DFT results

Task: estimate the HSE06 + SOC result for the interface of InSb with InAsSb (Sb content 87.5%), (001) orientation, at the in-plane lattice constant of InP0.3125Sb0.6875 (remark: a layer has next to no gap).
Answer: CBM of InAs0.125Sb0.875 relative to InSb -0.178 eV, VBM of InSb relative to InAs0.125Sb0.875 0.082 eV, calculated band gap Eg of InSb 0.116 eV and calculated band gap Eg of InAs0.125Sb0.875 0.021 eV

Task: estimate the DFT (r2SCAN) result for the largely disordered NiTa/amorphous Al2O3 interface, with 2 interfacial O atoms per nm² (remark: a learned potential made the glass).
Answer: metal work function after separation from the dielectric 4.306 eV and unrelaxed work of separation 2.927 J m-2